C on the Si site neighboring a N vacancy defect in beta-silicon nitride (3-fold Si-coordinated N site, mean distance 1.73 Å, total magnetic moment 1 μB for q = 0 and 0 μB for q = -1, metastable configuration for q = -1) was studied in DFT (r2SCAN) (remark: such values missed their lab check), where its FWHM at 0 K of the luminescence from hole capture by a centre of charge -1 equals 0.68 eV.
Bi on the Ga site in monoclinic gallium oxide (Ga site type: 6 × O at mean 2.00 Å, spin polarization 1 μB at q = +1 and 0 μB at q = 0) was studied in DD-r2SCAN (remark: the host also self-traps holes; such values missed their lab check), where its FWHM at 0 K of the luminescence from hole capture by a centre of charge 0 equals 0.53 eV.
Within HISS, La on Hf's site next to interstitial Cu in monoclinic HfO2 (P21/c) (net spin 1 μB at charge -1 and 0 μB at charge -2) (remark: one charge is never the lowest (negative U); the host also self-traps holes; such values missed their lab check) is found to have a FWHM at 0 K of the luminescence from hole capture by a centre of charge -2 of 0.52 eV.
Substitutional Te neighboring substitutional Te in diamond cubic silicon (spin state with total moment 1 μB for defect charge +1 and 0 μB for defect charge 0) was studied in DFT (r2SCAN) (remark: depends on the cell's size; such values missed their lab check), where its PL FWHM (0 K, electron capture, initial charge +1) equals 0.03 eV and its FWHM at 0 K of the luminescence from hole capture by a centre of charge 0 equals 0.03 eV.
Interstitial Cu in α-alumina (spin state with total moment 1 μB for defect charge +2 and 0 μB for defect charge +1) was studied in DD-r2SCAN (remark: such values missed their lab check), where its PL FWHM (0 K, electron capture, initial charge +2) equals 0.85 eV and its FWHM at 0 K of the luminescence from hole capture by a centre of charge +1 equals 0.83 eV.
C on the O site in monoclinic zirconia (P2_1/c, No. 14) (O site type: 4 × Zr at mean 2.21 Å, spin polarization 1 μB at q = -1 and 0 μB at q = -2) was studied in DD-r2SCAN (remark: one charge is never the lowest (negative U); the host also self-traps holes; such values missed their lab check), where its FWHM at 0 K of the luminescence from hole capture by a centre of charge -2 equals 0.52 eV.
Within HISS, a C self-interstitial neighboring a C self-interstitial in 4H-silicon carbide (spin state with total moment 0 μB for defect charge +2 and 1 μB for defect charge +1) (remark: such values missed their lab check) is found to have a PL FWHM (0 K, electron capture, initial charge +2) of 0.66 eV.